{"formula": "YAgOSe", "sg": "P4/nmm, No. 129", "xc": "DFT (r2SCAN)", "volume [Å³ per atom]": 18.3}
{"formula": "Ti2CN", "sg": "P4/mmm, No. 123", "xc": "DFT (r2SCAN)", "ρ (I ∥ a) at 300 K [μΩ cm]": 16, "resistivity parallel to c at 300 K [μΩ cm]": 14}
{"formula": "Sb2AsTe", "sg": "R-3m, No. 166", "xc": "PBEsol with spin–orbit coupling", "ρ (I ∥ a) at 300 K [μΩ cm]": 19, "resistivity parallel to c at 300 K [μΩ cm]": 18}
{"formula": "Y3AlC3", "sg": "Pmma, No. 51", "xc": "r²SCAN with spin–orbit coupling", "remark": "The undoped crystal's own electrons and holes change the coefficient by 10 μV/K or more up to 10²¹ per cm³ at 300 K, up to 10²¹ at 600 K and up to 10²¹ at 900 K, and the second set's often at heavier doping and lower temperature too. Those values, of which some even have their sign reversed, hang on the overlap, and on giving electrons and holes the same relaxation time. r2SCAN can close a real gap. HSE06 gives these bands no gap", "intrinsic conductivity per unit relaxation time (σ/τ) at T = 300 K [×10¹⁸ per Ω m s]": 220, "intrinsic conductivity per unit relaxation time (σ/τ) at T = 600 K [×10¹⁸ per Ω m s]": 220, "intrinsic conductivity per unit relaxation time (σ/τ) at T = 900 K [×10¹⁸ per Ω m s]": 210}